First-principles data

| Formula | Space group | System | Functional | Remark | Isotropic hfcc a(³¹P) [MHz] | ³¹P dipolar HFC A_dip (A∥ = A_iso + 2A_dip) [MHz] |
|---|---|---|---|---|---|---|
| cubic gallium phosphide | - | H in an interstitial position, charge 0, spin 1/2, about C3v symmetry, nucleus: P with 4 Ga at 2.35 to 2.36 Å, 4.52 Å from the atom with the most spin, mean of 6 alike | hybrid DFT (HSE06) | this charge is never the stable one; the isotropic part lacks core polarization | 12.1 | 2.07 |
| quartz (silica) | P3_221 | defect pair of a P atom occupying a Si lattice site and H in an interstitial position, charge +1, spin 1/2, about C1 symmetry, nucleus: P with 3 O at 1.51 to 1.55 Å, part of the defect and with the most spin | PBEsol on HSE06 geometries | this charge is never the stable one; the isotropic part lacks core polarization; in a test radical the isotropic part was over 25% off the all-electron value | 2496 | 167 |
| zincblende indium phosphide | F-43m | P vacancy, charge 0, spin 1/2, about D2d symmetry, nucleus: P with 4 In at 2.56 to 2.65 Å, 2.65 Å from the atom with the most spin, mean of 4 alike | hybrid DFT (HSE06) | this charge is never the stable one; a mean over unlike nuclei or directions; the isotropic part lacks core polarization | -12.0 | -1.96 |
| 4H-silicon carbide | - | defect pair of a P atom occupying a Si lattice site and a native C interstitial, 4H polytype, charge +1, spin 1, on the hexagonal site of Si, about Cs symmetry, nucleus: P with 4 C at 1.70 to 1.82 Å, part of the defect, 2.61 Å from the atom with the most spin | r2SCAN on HSE06 geometries | the isotropic part lacks core polarization | 170 | 9.69 |
| β-silicon nitride | P6_3/m | defect pair of a P atom occupying a Si lattice site and a N vacancy, charge +1, spin 1/2, on the N site with 3 Si at a mean 1.74 Å, about C1 symmetry, nucleus: P with 3 N at 1.68 Å, part of the defect and with the most spin | hybrid DFT (HSE06) | this charge is never the stable one; the isotropic part lacks core polarization | 1671 | 113 |